First-principles data

Q: What does r²SCAN+rVV10 give for monoclinic Cu2Pb3Si2S8 in C2?
A: The net magnetic moment μ is 0.0 Bohr magnetons per atom.

Task: estimate the DFT code (r²SCAN) result for a crystal of BAs grown under hydrogen at 10^0 bar, anion share 1 and a temperature of 900 °C, with beryllium doping of 10^18.75 per cm³ (remark: in holes, at the solubility limit).
Answer: log10 of the doping limit per cubic centimeter 19.52

Task: estimate the r²SCAN+rVV10 result for monoclinic YCCl in C2/m.
Answer: heat of formation -1.5 eV atom⁻¹

Q: What does PBEsol (on a learned potential's structures, which DFT didn't relax again where its forces were small, with any size correction from that potential's own relaxations) give for NaVN2 in I-42d (ion: Na, by: vacancy, directions: 3)?
A: The 3D percolation barrier for vacancy-mediated Na migration is 0.10 eV.

Q: What does DFT (r2SCAN) give for orthorhombic Ag3PS4 in Pmn21?
A: The net magnetic moment μ is 0.0 Bohr magnetons per atom.

Q: What does DFT (r2SCAN) give for trigonal rubidium barium hydride (Rb3BaH5) in P-3m1?
A: The calculated density is 3.03 g cm⁻³, the energy relative to competing phases is 13 meV per atom and the atomization energy per atom is 2.14 eV atom⁻¹.

Q: What does r²SCAN+rVV10 give for orthorhombic Re4AuLi3O8F16 in Pmm2?
A: The net magnetic moment μ is 0.0 Bohr magnetons per atom.

Q: What does VASP (PBEsol with hybrid band edges) give for AlSb, doped with 10^19.3 cm⁻³ Be, grown at 900 °C with anion share 1?
A: The log₁₀(p/cm⁻³) is 19.28 and the supersaturation in energy terms is -0.152 eV.

Q: What does r²SCAN+rVV10 give for monoclinic tantalum rhenium oxide (TaReO6) in P21?
A: The calculated density is 7.46 g cm⁻³, the energy relative to competing phases is 9 meV per atom and the atomization energy per atom is 6.47 eV atom⁻¹.

Q: What does BEEF-vdW give for tetragonal Tb-Ni-In compound Tb5Ni2In in I4/mcm?
A: The volume per atom is 25 Å^3/atom.

Q: What does DFT (r2SCAN) give for tetragonal zirconium nickel arsenide (ZrNi4As2) in P42/mnm?
A: The calculated density is 8.58 g cm⁻³, the energy relative to competing phases is -15 meV per atom, the atomization energy per atom is 4.86 eV atom⁻¹ and the Fermi-level density of states is 0.74 per eV per atom.

Task: estimate the r²SCAN+rVV10 result for tetragonal lanthanum actinium nickel silicide (La3Ac2Ni6Si6) in I4/mmm.
Answer: net magnetic moment μ 0.0 Bohr magnetons per atom